[LDA] TiNiSi-type CoMnSi, (010) surface plane, film thickness 7.2 Å (remark: doubtful: it includes the strain energy of another functional's geometry): γ_surf = 3.13 J/m²
[LDA (VWN)] Al2Cu [C2/m], (100) surface plane, film thickness 13.4 Å (remark: doubtful: it includes the strain energy of another functional's geometry): γ_surf = 1.12 J/m²
[r2SCAN] Ge2N4Sn [P21/m], (010) surface plane, film thickness 6.4 Å: γ_surf = 1.88 J/m²
[PBEsol] 1T-NiTe2, (10-10) surface plane, film thickness 6.6 Å: γ_surf = 0.52 J/m²